At the harmonic transition-state theory on rev-vdW-DF2 level, the reaction Ir(Me-amd)(CO)2* → Ir(CH3NC(CH3)NCH2)(CO)2* + H* on Ir(111) precovered with 11.2 Al per nm² (1.61 nm² cell, Me-amd: N,N'-dimethylacetamidinate) (remark: this method missed its lab check on clean surfaces' barriers; the surface itself rearranges; an adsorbed state may be short-lived; the barrier may be far too high, as the path may not begin at the reactant's lowest pose; the search may have missed a lower arrangement of the layer; only an estimate, as no saddle converged; may be too fast, as any rise to the separated fragments isn't counted) shows a log10 of the forward rate constant in s⁻¹ at 200 °C of -0.6, a log10 of the forward rate constant in s⁻¹ at 300 °C of 1.8 and a log10 of the forward rate constant in s⁻¹ at 400 °C of 3.5.
At the harmonic transition-state theory on rev-vdW-DF2 level, (CH3)2NNH2* dissociation into N(CH3)2* and NH2* on Mo(110) with 10.7 preadsorbed CO per nm² (1.12 nm² cell) (remark: this method missed its lab check on clean surfaces' barriers; may be too fast, as any rise to the separated fragments isn't counted) shows a log10 of the forward rate constant in s⁻¹ at 200 °C of 5.1, a log10 of the forward rate constant in s⁻¹ at 300 °C of 6.6 and a log10 of the forward rate constant in s⁻¹ at 400 °C of 7.7.
At the harmonic transition-state theory on r2SCAN+rVV10//rev-vdW-DF2 level, CH3CH(CH3)OH(ads) → CH3CH(CH3)O(ads) + H(ads) on Me-amd-precovered (2.5 nm⁻²) Rh(111) (1.57 nm² cell, Me-amd: N,N'-dimethylacetamidinate) (remark: the same calculation in rev-vdW-DF2 missed its lab check on clean surfaces' barriers; the slab's lower magnetic state isn't used; may be too fast, as any rise to the separated fragments isn't counted) shows a log10 of the forward rate constant in s⁻¹ at 200 °C of 7.2, a log10 of the forward rate constant in s⁻¹ at 300 °C of 8.0 and a log10 of the forward rate constant in s⁻¹ at 400 °C of 8.6.
According to harmonic transition-state theory on optB88-vdW//rev-vdW-DF2, MoO2* dissociation to MoO* + O* over Si-precovered, Si-terminated Mo3Si(110) (14.8 adatoms/nm²) (1.35 nm² cell) (remark: the same calculation in rev-vdW-DF2 missed its lab check on clean surfaces' barriers; the surface itself rearranges; a ligand has nearly left the adsorbed molecule; the layer has a lower arrangement that the search missed; the saddle has no imaginary mode on a rigid slab; a lower path, on which other bonds change too, may exist; the barrier may be too low, as DFT didn't follow the whole path) has a log10 of the forward rate constant in s⁻¹ at 200 °C of 8.9, a log10 of the forward rate constant in s⁻¹ at 300 °C of 9.6 and a log10 of the forward rate constant in s⁻¹ at 400 °C of 10.1.
At the harmonic transition-state theory on rev-vdW-DF2 level, the reaction Si2Cl6* → SiCl2SiCl3* + Cl* on Si-terminated tetragonal MoSi2(112) precovered with 3.0 (Cp) per nm² (1.65 nm² cell) (remark: this method missed its lab check on clean surfaces' barriers; the layer rearranges into a higher form than its reference, and a lower one may exist; the search may have missed a lower arrangement of the layer; may be too fast, as any rise to the separated fragments isn't counted) shows a log10 of the forward rate constant in s⁻¹ at 200 °C of 2.7, a log10 of the forward rate constant in s⁻¹ at 300 °C of 4.5, a log10 of the forward rate constant in s⁻¹ at 400 °C of 5.8 and a log10(s_r) at 300 °C, with s_r the reactive sticking coefficient without blocking by the layer of -7.5.
At the harmonic transition-state theory on r2SCAN+rVV10//rev-vdW-DF2 level, the reaction Al(N(CH3)2)2(acac)* → Al(N(CH3)2)(acac)* + N(CH3)2* on Al/Cu-terminated θ-CuAl2(101) (acac: acetylacetonate) (remark: the same calculation in rev-vdW-DF2 missed its lab check on barriers) shows a log10 of the forward rate constant in s⁻¹ at 200 °C of 11.5, a log10 of the forward rate constant in s⁻¹ at 300 °C of 11.8, a log10 of the forward rate constant in s⁻¹ at 400 °C of 12.0, a log₁₀(k_−1/s⁻¹), reverse step, per site with θ = 1 for each reacting adsorbate, T = 300 °C of 8.9 and a log10 of the reaction probability per gas-surface collision at 300 °C of 0.0.
At the harmonic transition-state theory on r2SCAN+rVV10//rev-vdW-DF2 level, the reaction Hf(MeCp)2(CH3)* → Hf(MeCp)(CH3)* + (MeCp)* on Hf/N-terminated HfN(100) (remark: the same calculation in rev-vdW-DF2 missed its lab check on barriers; DFT didn't follow the whole path) shows a log10 of the forward rate constant in s⁻¹ at 200 °C of 5.8, a log10 of the forward rate constant in s⁻¹ at 300 °C of 7.2, a log10 of the forward rate constant in s⁻¹ at 400 °C of 8.2 and a log₁₀(k_−1/s⁻¹), reverse step, per site with θ = 1 for each reacting adsorbate, T = 300 °C of -2.0.
According to harmonic transition-state theory on optB88-vdW//rev-vdW-DF2, the reaction AlH2Cl* → AlH2* + Cl* on Al-terminated NiAl(100) (remark: the same calculation in rev-vdW-DF2 missed its lab check on barriers; an earlier saddle may be higher) has a log10 of the forward rate constant in s⁻¹ at 200 °C of 10.0, a log10 of the forward rate constant in s⁻¹ at 300 °C of 10.4, a log10 of the forward rate constant in s⁻¹ at 400 °C of 10.6, a log₁₀(k_−1/s⁻¹), reverse step, per site with θ = 1 for each reacting adsorbate, T = 300 °C of 8.4 and a log10 of the reaction probability per gas-surface collision at 300 °C of 0.0.
According to harmonic transition-state theory on rev-vdW-DF2, SiCl3CH3* → CH3* + SiCl3* on Si/Ti-terminated Ti5Si3(0001) (remark: this method missed its lab check on barriers; the program warned about an electronic state; only an estimate, as no saddle converged) has a log10 of the forward rate constant in s⁻¹ at 200 °C of 11.6, a log10 of the forward rate constant in s⁻¹ at 300 °C of 11.9, a log10 of the forward rate constant in s⁻¹ at 400 °C of 12.1, a log₁₀(k_−1/s⁻¹), reverse step, per site with θ = 1 for each reacting adsorbate, T = 300 °C of -9.2 and a log10 of the reaction probability per gas-surface collision at 300 °C of 0.0.
At the harmonic transition-state theory on r2SCAN+rVV10//rev-vdW-DF2 level, the elementary step Si2Cl6* → SiCl2SiCl3* + Cl* on CoSi2(111) (Si termination) with CO pre-adsorbed at 3.6 per nm² (1.12 nm² cell) (remark: the same calculation in rev-vdW-DF2 missed its lab check on clean surfaces' barriers; may be too fast, as any rise to the separated fragments isn't counted) shows a log10 of the forward rate constant in s⁻¹ at 200 °C of -2.3, a log10 of the forward rate constant in s⁻¹ at 300 °C of 0.3, a log10 of the forward rate constant in s⁻¹ at 400 °C of 2.2 and a log10(s_r) at 300 °C, with s_r the reactive sticking coefficient without blocking by the layer of -11.4.
According to harmonic transition-state theory on RPBE//rev-vdW-DF2, the reaction Ru(cyclo[CCHCHCHCH])(Cp)* → Ru(Cp)* + cyclo[CCHCHCHCH]* on Al/Ru-terminated RuAl(110) (remark: an adsorbate's ring lies on the surface, and has nearly left its metal; the barrier may be too low, as DFT didn't follow the whole path) has a log10 of the forward rate constant in s⁻¹ at 200 °C of 5.8, a log10 of the forward rate constant in s⁻¹ at 300 °C of 7.1 and a log10 of the forward rate constant in s⁻¹ at 400 °C of 8.0.
At the harmonic transition-state theory on optB88-vdW//rev-vdW-DF2 level, the reaction Si(CH3)2(CHCH2)* → Si(CH3)(CHCH2)* + CH3* on Al/Cu-terminated η2-CuAl(001) (axes b < c < a) (remark: the same calculation in rev-vdW-DF2 missed its lab check on barriers; the saddle has no imaginary mode on a rigid slab; the surface itself rearranges) shows a log10 of the forward rate constant in s⁻¹ at 200 °C of 1.3, a log10 of the forward rate constant in s⁻¹ at 300 °C of 3.3, a log10 of the forward rate constant in s⁻¹ at 400 °C of 4.8 and a log₁₀(k_−1/s⁻¹), reverse step, per site with θ = 1 for each reacting adsorbate, T = 300 °C of 4.4.
At the harmonic transition-state theory on rev-vdW-DF2 level, SiH2Cl2* dissociation to SiH2Cl* and Cl* on the Co/Si-terminated CoSi(100) surface with 13.7 preadsorbed Si atoms per nm² (1.17 nm² cell) (remark: this method missed its lab check on clean surfaces' barriers) shows a log10 of the forward rate constant in s⁻¹ at 200 °C of 5.7, a log10 of the forward rate constant in s⁻¹ at 300 °C of 6.8, a log10 of the forward rate constant in s⁻¹ at 400 °C of 7.6, a log₁₀(k_−1/s⁻¹), reverse step, per site with θ = 1 for each reacting adsorbate, T = 300 °C of -2.0 and a log10 of the reaction probability per gas-surface collision at 300 °C of -5.7.
According to harmonic transition-state theory on optB88-vdW//rev-vdW-DF2, the reaction Mo(HN(CH3)2)(N(CH3)2)3(NH2)* → Mo(N(CH3)2)3(NH2)* + HN(CH3)2* on Mo/N-terminated β-Mo2N(001) (remark: the same calculation in rev-vdW-DF2 missed its lab check on barriers; the barrier may be too low, as DFT didn't follow the whole path) has a log10 of the forward rate constant in s⁻¹ at 200 °C of 7.5, a log10 of the forward rate constant in s⁻¹ at 300 °C of 8.8, a log10 of the forward rate constant in s⁻¹ at 400 °C of 9.7 and a log₁₀(k_−1/s⁻¹), reverse step, per site with θ = 1 for each reacting adsorbate, T = 300 °C of -3.4.
According to harmonic transition-state theory on rev-vdW-DF2, HCl* → Cl* + H* bond scission on Si-terminated NbSi2 (10-12) pre-covered with 9.1 Cl nm⁻² (1.53 nm² cell) (remark: this method missed its lab check on clean surfaces' barriers; the surface itself rearranges; the layer rearranges into a lower form than its reference; the layer has a lower arrangement that the search missed; counts from the reactant's rearranged layer; the search may have missed a lower arrangement of the layer; may include a further rebuilding of the surface) has a log10 of the forward rate constant in s⁻¹ at 200 °C of 2.6, a log10 of the forward rate constant in s⁻¹ at 300 °C of 4.0 and a log10 of the forward rate constant in s⁻¹ at 400 °C of 5.1.
According to harmonic transition-state theory on rev-vdW-DF2, the reaction TiF2* → TiF* + F* on Al-terminated γ-TiAl(110) precovered with 17.5 Al per nm² (1.37 nm² cell) (remark: this method missed its lab check on clean surfaces' barriers) has a log10 of the forward rate constant in s⁻¹ at 200 °C of 7.0, a log10 of the forward rate constant in s⁻¹ at 300 °C of 8.1, a log10 of the forward rate constant in s⁻¹ at 400 °C of 8.8 and a log₁₀(k_−1/s⁻¹), reverse step, per site with θ = 1 for each reacting adsorbate, T = 300 °C of 8.7.
According to harmonic transition-state theory on optB88-vdW//rev-vdW-DF2, CO2* → CO* + O* on a CoAl(110) slab (Al/Co-terminated) with a preadsorbed CO coverage of 6.6 nm⁻² (0.91 nm² cell) (remark: the same calculation in rev-vdW-DF2 missed its lab check on clean surfaces' barriers; the layer rearranges into a higher form than its reference, and a lower one may exist) has a log10 of the forward rate constant in s⁻¹ at 200 °C of 10.1, a log10 of the forward rate constant in s⁻¹ at 300 °C of 10.6, a log10 of the forward rate constant in s⁻¹ at 400 °C of 11.0 and a log₁₀(k_−1/s⁻¹), reverse step, per site with θ = 1 for each reacting adsorbate, T = 300 °C of -2.0.
At the harmonic transition-state theory on optB88-vdW//rev-vdW-DF2 level, the reaction CH3CH(CH3)NCH2* → CH3CH(CH3)NCH* + H* on Ni/Si-terminated NiSi(010) (axes b < a < c) (remark: the same calculation in rev-vdW-DF2 missed its lab check on barriers) shows a log10 of the forward rate constant in s⁻¹ at 200 °C of 3.6, a log10 of the forward rate constant in s⁻¹ at 300 °C of 5.3, a log10 of the forward rate constant in s⁻¹ at 400 °C of 6.5, a log₁₀(k_−1/s⁻¹), reverse step, per site with θ = 1 for each reacting adsorbate, T = 300 °C of 5.9 and a log10 of the reaction probability per gas-surface collision at 300 °C of 0.0.
According to harmonic transition-state theory on RPBE//rev-vdW-DF2, the reaction SiHCl3* → SiCl3* + H* on Si-terminated PtSi(011) (axes b < a < c) precovered with 3.8 CH3 per nm² (1.58 nm² cell) (remark: may be too fast, as any rise to the separated fragments isn't counted; the reactant is unbound in this method, so this means little) has a log10 of the forward rate constant in s⁻¹ at 200 °C of 9.8, a log10 of the forward rate constant in s⁻¹ at 300 °C of 10.2 and a log10 of the forward rate constant in s⁻¹ at 400 °C of 10.5.
At the harmonic transition-state theory on optB88-vdW//rev-vdW-DF2 level, the reaction Ti(cyclo[CCHCHCHCHCH])(C6H6)* → Ti(C6H6)* + cyclo[CCHCHCHCHCH]* on Si-terminated TiSi(210) (axes b < c < a) (remark: the same calculation in rev-vdW-DF2 missed its lab check on barriers; an adsorbate's ring lies on the surface, and has nearly left its metal; the saddle has no imaginary mode on a rigid slab) shows a log10 of the forward rate constant in s⁻¹ at 200 °C of 8.7, a log10 of the forward rate constant in s⁻¹ at 300 °C of 9.4 and a log10 of the forward rate constant in s⁻¹ at 400 °C of 9.8.
According to harmonic transition-state theory on optB88-vdW//rev-vdW-DF2, the reaction Ru(cymene)(tmm)* → Ru(tmm)* + cymene* on Ru(0001) precovered with 5.0 H per nm² (1.59 nm² cell, cymene: p-cymene, tmm: trimethylenemethane) (remark: the same calculation in rev-vdW-DF2 missed its lab check on clean surfaces' barriers; the search may have missed a lower arrangement of the layer; the saddle is mainly another motion than the bond's breaking; may be too fast, as any rise to the separated fragments isn't counted) has a log10 of the forward rate constant in s⁻¹ at 200 °C of 3.5, a log10 of the forward rate constant in s⁻¹ at 300 °C of 5.1 and a log10 of the forward rate constant in s⁻¹ at 400 °C of 6.2.
According to harmonic transition-state theory on r2SCAN+rVV10//rev-vdW-DF2, the reaction AlH3(N(CH3)3)* → AlH3* + N(CH3)3* on Al-terminated Al3Ta(110) precovered with 7.2 Br per nm² (1.4 nm² cell) (remark: the same calculation in rev-vdW-DF2 missed its lab check on clean surfaces' barriers; the surface itself rearranges; the layer has a lower arrangement that the search missed; may include a further rebuilding of the surface; the saddle is mainly another motion than the bond's breaking; may be too fast, as any rise to the separated fragments isn't counted) has a log10 of the forward rate constant in s⁻¹ at 200 °C of 4.9, a log10 of the forward rate constant in s⁻¹ at 300 °C of 6.3 and a log10 of the forward rate constant in s⁻¹ at 400 °C of 7.3.
At the harmonic transition-state theory on rev-vdW-DF2 level, cyclo[C(CH3)(NCH3)N(CH3)Si]_ad → SiC(CH3)(NCH3)2_ad on the (0001) surface of Co (remark: this method missed its lab check on barriers; an earlier saddle may be higher; only an estimate, as no saddle converged) shows a log10 of the forward rate constant in s⁻¹ at 200 °C of 5.3, a log10 of the forward rate constant in s⁻¹ at 300 °C of 6.6, a log10 of the forward rate constant in s⁻¹ at 400 °C of 7.6 and a base-10 logarithm of the reverse reaction rate constant in s⁻¹ at 300 °C of 10.9.
At the harmonic transition-state theory on rev-vdW-DF2 level, the reaction SiH2Cl2* → SiHCl2* + H* on Si-terminated IrSi(011) (axes b < a < c) precovered with 2.5 CH2CHCH2 per nm² (1.57 nm² cell) (remark: this method missed its lab check on clean surfaces' barriers) shows a log10 of the forward rate constant in s⁻¹ at 200 °C of 4.8, a log10 of the forward rate constant in s⁻¹ at 300 °C of 6.0, a log10 of the forward rate constant in s⁻¹ at 400 °C of 6.9, a log₁₀(k_−1/s⁻¹), reverse step, per site with θ = 1 for each reacting adsorbate, T = 300 °C of -5.3 and a log10(s_r) at 300 °C, with s_r the reactive sticking coefficient without blocking by the layer of -6.8.